{"formula": "amorphous In-Ga-O with In:Ga = 3:1", "case": "O atom (bonded to 4 In; 3.49 Å from the defect) at interstitial H (charge -1; as H on metal; nearest metals In at 1.8 Å, In at 2.1 Å, In at 3.1 Å, In at 3.5 Å and In at 3.7 Å)", "xc": "LAK on r²SCAN geometries", "remark": "such values missed their lab check; a learned potential made the glass; usually not the lowest form at this charge", "¹⁷O quadrupole coupling constant (C_Q) [MHz]": 1.55}